TiMnIrZn [F-43m] by r²SCAN → permittivity at 633 nm (ε1) 6.4, permittivity at 633 nm (ε2) 16